Q: What does RPBE//rev-vdW-DF2 give for CH3OH* dissociation to CH3O* + H* on Cl/Mo(321) with 7.2 Cl atoms/nm² (1.11 nm² cell) (remark: any barrier to entering the layer is left out)?
A: The saddle-point energy with respect to the gaseous reactant is 0.32 eV.